DFT results

orthorhombic potassium calcium iodide (KCaI3) (space group Cmcm)
functional: r2SCAN+rVV10
formation energy: -1.80 eV atom⁻¹

rhombohedral K2Pd3Sb(10-11) (space group R-3m), different surface termination
functional: r2SCAN
γ_surf: 0.58 J m⁻²

CuInSe2, doped with 10^20.3 cm⁻³ Zn, grown at 950 °C with anion share 0.8 and copper share 0.8
functional: VASP (PBEsol)
log10 hole carrier concentration (cm-3): 20.81
acceptor level EA: 0.0386 eV
supersaturation in energy terms: -0.302 eV

tetragonal zinc metaborate (ZnB2O4) (space group I-4)
functional: HSE06
calculated energy gap: 6.99 eV

monoclinic InGaO3
functional: r2SCAN+rVV10
magnetic moment per atom: 0.00 μB/atom

hexagonal Ag5Au3Sn4O12 (space group P-62m)
functional: r2SCAN
volume: 14.6 Å³ per atom

ZrCoP (space group Pnma)
functional: r2SCAN
crystal density: 7.27 g/cm3
energy relative to the most stable decomposition products: -74 meV atom⁻¹
crystal binding energy relative to isolated atoms: 5.74 eV atom⁻¹
N(EF): 0.14 per eV per atom

monoclinic ordered BSe0.5S0.5 (space group Cm)
functional: rev-vdW-DF2
crystal density: 3.68 g/cm3
energy relative to the most stable decomposition products: 15 meV atom⁻¹

HO–Si(NH)–O–Si–CH3 dimers at +1.5% strain
functional: PBE
strain and steric energy: 0.66 eV per dimer

cubic AgIn5S8 (space group F-43m)
functional: r2SCAN+rVV10
formation energy: -0.73 eV atom⁻¹

rhombohedral MgPdAg4Zn4(10-110) (space group R-3m)
functional: RPBE
RPBE ΔE_ads(*H): 0.14 eV
adsorption energy of CO calculated with the RPBE functional: -0.56 eV
ΔE(*H) − ΔE(*CO) (GGA-RPBE): 0.70 eV

tetragonal ScPt3Ge (space group P4mm)
functional: r2SCAN
calculated energy gap: 0.00 eV

tetragonal BaNi2As2(101) (space group I4/mmm), spin-unpolarized
functional: PBE
workfunction: 4.10 eV

triclinic Be4Al5B11O28 (space group P1)
functional: r2SCAN
electronic dielectric permittivity εel (r2SCAN meta-GGA): 2.73

rhombohedral LiMgCl3 (space group R-3)
functional: r2SCAN+rVV10
magnetic moment per atom: 0.00 μB/atom

trigonal Eu2O2S (space group P-3m1)
functional: r2SCAN
largest atomic magnetic moment: 6.02 μ_B
Js: 1.59 T
magnitude of the spin polarization at the Fermi level: 100 %
FM stabilisation energy against the most favourable competing order: 10 meV per magnetic atom

rhombohedral Tl2SrXeS2 (space group R-3m), start: r²SCAN
functional: G0W0 from r2SCAN
lowest direct Eg^QP (G0W0 from r2SCAN): 3.61 eV
energy difference between the lowest direct and fundamental quasiparticle gaps (G₀W₀, r²SCAN starting point): 0.09 eV

orthorhombic Pb2Ti7SnO20 (space group Cmm2)
functional: r2SCAN+rVV10
crystal density: 5.89 g/cm3
energy relative to the most stable decomposition products: 34 meV atom⁻¹
crystal binding energy relative to isolated atoms: 6.10 eV atom⁻¹

tetragonal ordered In0.5Al0.5I2(100) (space group I-4), atoms: as cut
functional: r2SCAN+rVV10
ionisation energy IE at the slab's level of DFT: 6.51 eV
EA (slab functional): 3.42 eV

threefold vacancy beside Ti and Sr in HfO2 at Δμ(O) = −4.5 eV
functional: HSE06
remark: Fermi level 2 eV below the conduction edge
ΔE_form: 2.20 eV

C15 SrPd2(331)
functional: r2SCAN
workfunction: 2.95 eV

cubic KRaAs(211) (space group F-43m)
functional: r2SCAN+rVV10
remark: may be polar
γ_surf: 0.56 J m⁻²

10 µm of 3C-GaN, doped to 8e15 cm⁻³
functional: PBE bands corrected to HSE06 with PBE electron-phonon scattering, in energy-diffusion and device equations
VBR: 960 V

WIr2 (space group C2/m)
functional: r2SCAN
crystal density: 21.48 g/cm3
crystal binding energy relative to isolated atoms: 7.71 eV atom⁻¹
N(EF): 0.548 per eV per atom

orthorhombic SrCaSiS4 (space group Pnma)
functional: r2SCAN
crystal density: 2.54 g/cm3
crystal binding energy relative to isolated atoms: 4.70 eV atom⁻¹

rhombohedral KAc3P2Te2 (space group R-3m)
functional: HSE06
calculated energy gap: 1.11 eV

Rh2GaSn3 (space group Cmmm)
functional: r2SCAN
volume: 19.1 Å³ per atom

4H-SiC, doped with 10^20 cm⁻³ Ga, grown at 2150 °C with anion share 0.8
functional: VASP (PBEsol with hybrid band edges)
acceptor level EA: 0.454 eV
log10 dopant solubility [cm^-3]: 19.26
supersaturation in energy terms: 0.574 eV

tetragonal Zn2GeSe4(100) (space group I-4)
functional: r2SCAN+rVV10
ionization energy (IE) calculated with a semilocal XC functional: 6.75 eV
CBM depth below vacuum (semi-local functional): 5.25 eV

monoclinic Li6SnGe2O9 (space group C2/m)
functional: r2SCAN
crystal density: 4.65 g/cm3
energy relative to the most stable decomposition products: 11 meV atom⁻¹
crystal binding energy relative to isolated atoms: 4.66 eV atom⁻¹

cubic BaPtGe(210) (space group P213)
functional: r2SCAN
workfunction: 3.08 eV

tetragonal tin disulfide (SnS2) (space group P42/nmc)
functional: HSE06+D3
calculated energy gap: 2.09 eV
experiment: SnS2 (P-3m1): band gap 2.1 eV (n-type)